Crystal, Space group, Theory, Heat of formation [eV per atom]
Cd2Au2I5Br, F222, GGA-PBE, -0.42
CuS8Se, C2, GGA-PBE, 0.03
Al2S4Sr, I-4, HSE, -1.57
KPt2Sn2, R-3m, rev-vdW-DF2, -0.28
EuH2O2, Pnma, GGA-PBE, -1.78
Ba3HfS5, I4/mcm, GGA-PBE, -1.93
SrReO2F2, Pc, r²SCAN, -2.59
BeMnSi, P4/nmm, r²SCAN+rVV10, -0.12
CoZrNb2S6, P6322, r²SCAN, -1.28
Na4P2S7, Fmm2, r²SCAN+rVV10, -0.92
I6Na3Y, R-3, GGA-PBE, -1.34
SrCaCo2O5, Pmmm, r²SCAN, -2.10